First-principles data

Compound  System  Method  Remark  Shortest adsorbate–surface H–In distance [Å]  Largest B-H bond length change upon adsorption [Å]
B2H6 on bare C-type (bixbyite) In2O3(111)  coverage 0.56 × 10¹⁴ cm⁻², molecular state  r2SCAN+rVV10  at best metastable, as a reacted form is lower in r2SCAN+rVV10  2.38  0.017